First-principles data

rVV10 predicts that MoVS2Se2 (P3m1) (at 4 GPa) has a total magnetic moment per atom of 0.13 μB per atom.